Simulation summary

formula & space group & case & method & remark & result \\
\hline
intermetallic Au$_3$Ag$_6$In$_2$(100) & C2/m, No. 12 & 8.7 Å thin film & HSE & doubtful: it includes the strain energy of another functional's geometry & surface energy γ 0.90 J/m2 \\
Nb5Mo4 & I4/mmm & (110) surface, 20.4 Å film & GGA-PBEsol & - & E$_{vac}$ − E$_F$ 4.56 eV \\
intermetallic Ag$_2$CuAl$_2$ & R-3m, No. 166 & neutral Al-on-Ag antisite defect ($\mathrm{Al_{Ag}}$), 35-atom simulation cell, with respect to the elemental phases & SOGGA & doubtful: it includes the strain energy of another functional's geometry & defect formation energy -0.23 eV \\
B-vanadium(V) oxide & C2/c, No. 15 & Ni atom occupying a vanadium lattice site ($\mathrm{Ni_{V}}$), 1 out of 8 & r²SCAN & doubtful: the cell isn't fully relaxed & total magnetization of the cell 1 Bohr magnetons; highest spin magnetic moment among all atomic sites 0.802 Bohr magnetons \\